formula & symmetry & theory & result \\
\hline
Ba₂Pt₄Sn₃Bi & P4̄m2 & r²SCAN & density 10.8 g/cm³ \\
CaAgBiSe₃ & P2₁/m & r²SCAN+rVV10 & electrons per atom (filled shells, Ag 4d) 9.8; band centre from the valence band top (filled shells, Ag 4d) -3.90 eV; electrons per atom (filled shells, Bi 6s) 2.0; band centre from the valence band top (filled shells, Bi 6s) -10.48 eV; electrons per atom (filled shells, Bi 6p) 2.3; electrons per atom (filled shells, Se 4p) 4.9 \\
Sr₂CaPt₉ & R3̄m & r²SCAN & volume 19.0 Å³/atom \\
LiBiGe3Te5 & R3m & r²SCAN+rVV10 & electron mass (in the ab plane) 0.29 m_e; electron mass (along c) 1.5 m_e \\
Rb₂WSCl₅ & I4mm & HSE06 & theoretical band gap 2.06 eV \\
CaCo₄In₆ & I4̄2m & r²SCAN & largest spin moment within a sphere 1.63 μB; best other order less best altermagnet -114 meV per magnetic atom \\
Y₃HfNi₈ & R3m & r²SCAN & states at the Fermi level 0.57 per eV per atom \\
Au₅Zn & Cmmm & r²SCAN & mean interband ε2 from 800 to 2500 nm 28 \\